First-principles data

Q: What does DFT-r2SCAN give for MnBaLiH6 (P-6m2)?
A: The nearest neighbours (Mn–H) is 1.66 Å, the nearest neighbours (Li–H) is 1.88 Å and the nearest neighbours (Ba–H) is 2.80 Å.

Q: What does DFT-r2SCAN give for Pt3NbY2Ge4 (P-4m2)?
A: The volume is 18.9 Å³ per atom.

Task: estimate the r2SCAN+rVV10 result for BiBa2SbSe5 (Cmc21).
Answer: volume 31.0 Å³ per atom

Q: What does DFT-r2SCAN give for BaLa2Ni (R3m)?
A: The volume is 38.8 Å³ per atom.